Calculated properties

B2CSe [P3m1, no. 156] | HSE06@PBE | calculated E_g^dir 4.297 eV